First-principles data

ZnHg₂CdTe₄ in No. 115, Ga incorporated on the Cd sublattice, 1 out of 4 by HSE06 → calculated widest gap near the Fermi level 0.541 eV, calculated gap between filled and empty levels 0.000 eV